Computed values

With optB88-vdW//r²SCAN+rVV10, we obtain for the reaction C6H11* + H2O → C6H12O + H* at a full inhibitor layer of 3-hexyne (bound by hexyne + H* → C6H11*; 2.7 per nm²) on amorphous MoO3, OH coverage 4.1 nm⁻² (native MoOx model) (in-plane cell area 1.46 nm²) (remark: r2SCAN+rVV10 missed its lab check on layers' densities and losses; a higher saddle may lie on the way; an unconfirmed saddle; one patch of a glass that a learned potential made) an energy barrier with respect to the adsorbed state of 1.79 eV and an apparent activation energy relative to the separated reactants of 0.88 eV. Calculations on the reaction Cl* + MoO2Cl2 → MoO2Cl3* (bound by one of its O in the place of that Cl) on Cu(100), with half a layer of Cl in fourfold hollows (c(2×2)) (1.01 nm² cell) with optB88-vdW//r²SCAN+rVV10 (remark: r2SCAN+rVV10 missed its lab check on barriers; a higher saddle may lie on the way; the saddle may be that of another motion) yield an energy barrier with respect to the adsorbed state of 0.82 eV and an apparent activation energy relative to the separated reactants of 0.33 eV. With ωB97M-V//r²SCAN+rVV10, we obtain for the reaction Hf(NEtMe)4 → Hf(NEtMe)3* + NEtMe* (Hf(NEtMe)4 = tetrakis(ethylmethylamido)hafnium) on amorphous Al2O3 bearing 7.2 fluorine atoms per square nanometer (in-plane cell area 2.22 nm²) (remark: r2SCAN+rVV10 missed its lab check on barriers; includes a rearrangement of the surface; one patch of a glass that a learned potential made; the slab has a lower form) an energy barrier with respect to the adsorbed state of 0.91 eV. With r²SCAN+rVV10, we obtain for the reaction Ru(EtCp)2 → Ru(EtCp)* + EtCp* (Ru(EtCp)2 = bis(ethylcyclopentadienyl)ruthenium) on clean Ta(110) (in-plane cell area 1.23 nm²) (remark: this method missed its lab check on barriers; a higher saddle may lie on the way; the adsorbed molecule has a nearly broken bond) an energy barrier with respect to the adsorbed state of 0.82 eV. With rev-vdW-DF2//r²SCAN+rVV10, we obtain for the reaction Mo(CO)6 → Mo(CO)5* + CO on HfO2 (amorphous, bare surface) (in-plane cell area 1.19 nm²) (remark: r2SCAN+rVV10 missed its lab check on barriers; one patch of a glass that a learned potential made) an energy barrier with respect to the adsorbed state of 0.95 eV and an apparent activation energy relative to the separated reactants of 0.10 eV. With r²SCAN+rVV10, we obtain for the reaction [C4H6O2]H* + RuO4 → [C4H6O2]ORuO2(OH)* at a full inhibitor layer of butanoic acid (bound by nPrCOOH → C4H7O2* + ½ H2; 6.3 per nm²) on clean Ru(0001) (in-plane cell area 1.57 nm²) (remark: not checked against measurements; an unconfirmed saddle; the adsorbed precursor is ionized, so this holds only at about one per cell) an energy barrier with respect to the adsorbed state of 1.40 eV. Calculations on the reaction [C6H5FN]* + MoCl5 → Cl* + [C6H5FN]MoCl4* at a full inhibitor layer of FC6H4NH2 (bound by FC6H4NH2 → C6H5NF* + ½ H2; 2.7 per nm²) on clean W(110) (in-plane cell area 1.48 nm²) with rev-vdW-DF2//r²SCAN+rVV10 (remark: not checked against measurements; from a constrained structure, not a true saddle; the adsorbed precursor is ionized, so this holds only at about one per cell) yield an energy barrier with respect to the adsorbed state of 1.00 eV. With rev-vdW-DF2//r²SCAN+rVV10, we obtain for the reaction C9H22NO3Si* → C9H20O3Si + NH2* at a full inhibitor layer of (3-aminopropyl)triethoxysilane (bound by APTES → SiC9H22NO3* + H*; 1.7 per nm²) on amorphous Si3N4 surface with 4.3 NH2 nm⁻² and 4.3 NH nm⁻² (in-plane cell area 1.16 nm²) (remark: r2SCAN+rVV10 missed its lab check on layers' densities and losses; its edge-sharing tetrahedra may be unusually reactive; one patch of a glass that a learned potential made; the slab has a lower form) a reaction barrier of 2.76 eV, a ΔE_rxn to the adsorbed products of 0.55 eV, a reaction energy with products at infinite separation of 1.61 eV and a gaseous product desorption energy of 1.06 eV.